Computed values

| Crystal | Space group | System | Theory | Smallest-magnitude principal value of the ¹⁴N hyperfine tensor [MHz] | ¹⁴N principal hyperfine coupling constant (middle by magnitude) [MHz] | Largest-magnitude principal value of the ¹⁴N hyperfine tensor [MHz] | Core spin-polarisation contribution to the ¹⁴N Fermi contact term [MHz] |
|---|---|---|---|---|---|---|---|
| wurtzite AlN | P63mc | Fe on Al's site, charge +1, spin 2, about C3v symmetry, nucleus: N with 3 Al at 1.90 to 1.94 Å and 1 Fe at 1.91 Å, 1.91 Å from the atom with the most spin, mean of 3 alike | HSE06 hybrid DFT | 2.20 | 4.30 | 7.08 | -1.62 |